DFT results

crystal & symmetry & system & method & result \\
\hline
Sc3GaC & Pm-3m, #221 & (111) face, terminated by a half layer of C, with Sc3Ga beneath & r²SCAN & outer atoms move out from slab middle (C) -0.23 Å \\
Sc2Co3Ir & R-3m & (0001) surface, ending in half a plane of Ir over Sc & r²SCAN & outer atoms move out from slab middle (Ir) -0.14 Å \\
FeB-type hafnium monosilicide & - & (100) face, Hf-terminated, with Si beneath & r²SCAN & outer atoms move out from slab middle (Hf) -0.31 Å \\
CaBiS2F & P4/nmm, #129 & (112) face, CaS-terminated, with Bi beneath & r2SCAN+rVV10 & outer atoms move out from slab middle (S) -0.03 Å; outer atoms move out from slab middle (Ca) -0.59 Å \\
w-BN & P63mc & (21-30) surface, ending in BN over BN & r²SCAN & outer atoms move out from slab middle (B) -0.22 Å; outer atoms move out from slab middle (N) -0.04 Å \\
CaSnO3 & R-3 & (01-12) surface, ending in O over O and Ca & r²SCAN & outer atoms move out from slab middle (O) -0.05 Å \\
Co5Ga3 & Cmmm, #65 & (110) face, terminated by a half layer of CoGa, with CoGa and 2 Co beneath & r²SCAN & outer atoms move out from slab middle (Co) -0.28 Å; outer atoms move out from slab middle (Ga) -0.04 Å \\
RbNiBr3 & P63/mmc & (11-20) surface, ending in half a plane of RbNiBr over Br & r2SCAN+U+rVV10 & outer atoms move out from slab middle (Br) 0.66 Å; outer atoms move out from slab middle (Rb) -0.36 Å; outer atoms move out from slab middle (Ni) -0.46 Å \\
Y6In2C & Fm-3m & (110) surface, ending in half a plane of Y over Y2In2C & r²SCAN & outer atoms move out from slab middle (Y) -0.04 Å \\
Ca3Cu2O4Br2 & I4/mmm, #139 & (001) face, Br-terminated, with Ca beneath & r2SCAN+rVV10 & outer atoms move out from slab middle (Br) 0.02 Å \\
Nb2Co7 & Fmmm & (111) surface, ending in half a plane of Co over Nb & r²SCAN & outer atoms move out from slab middle (Co) 0.06 Å \\
Sr4MgZn & P4/mmm, #123 & (100) face, terminated by a half layer of Sr2Mg, with Sr2Zn beneath & r²SCAN & outer atoms move out from slab middle (Sr) -0.37 Å; outer atoms move out from slab middle (Mg) -0.69 Å \\
Mn3Sn2 & Pnma, #62 & (001) face, Sn-terminated, with 2 Mn beneath & r²SCAN & outer atoms move out from slab middle (Sn) 0.15 Å \\
indium(II) selenide & I4/mmm, #139 & (101) face, Se-terminated, with In beneath & r²SCAN & outer atoms move out from slab middle (Se) 0.32 Å \\
Ti4N5 & I4/m, #87 & (101) face, N-terminated, with Ti, N and Ti beneath & r²SCAN & outer atoms move out from slab middle (N) -0.10 Å \\
Sc7AsS5 & Cmcm, #63 & (001) face, terminated by a half layer of ScAs, with Sc beneath & r²SCAN & outer atoms move out from slab middle (Sc) -0.06 Å; outer atoms move out from slab middle (As) -0.36 Å \\
Pt2Ga3 & P-3m1 & (10-10) surface, ending in half a plane of Ga over PtGa & r²SCAN & outer atoms move out from slab middle (Ga) 0.07 Å \\
zirconium monotelluride & P-6m2, #187 & (11-20) face, ZrTe-terminated, with ZrTe beneath & r²SCAN & outer atoms move out from slab middle (Zr) -0.56 Å; outer atoms move out from slab middle (Te) 0.35 Å \\
Sr2Mn(PO4)(P2O7) & P21/c, #14 & (001) face, terminated by a half layer of O, with a half layer of O and P beneath & r2SCAN+U & outer atoms move out from slab middle (O) -0.18 Å \\
Ti5NbO12 & C2/m, #12 & (010) face, terminated by 3 O, with Ti5NbO6 beneath & r²SCAN & outer atoms move out from slab middle (O) 0.06 Å \\
FePd2 & I4/mmm, #139 & (103) face, FePd2-terminated, with FePd2 beneath & r²SCAN & outer atoms move out from slab middle (Fe) -0.13 Å \\
Sr5In2P6 & Pbam & (010) surface, ending in half a plane of Sr over Sr and P & r2SCAN+rVV10 & outer atoms move out from slab middle (Sr) -0.32 Å \\
Na2ZnB6O11 & C2/c, #15 & (110) face, O-terminated, with Na, O, B, BO and NaBO2 beneath & r²SCAN & outer atoms move out from slab middle (O) -0.06 Å \\
MgAlSi & Pnma, #62 & (001) face, Mg-terminated, with Si beneath & r²SCAN & outer atoms move out from slab middle (Mg) -0.20 Å \\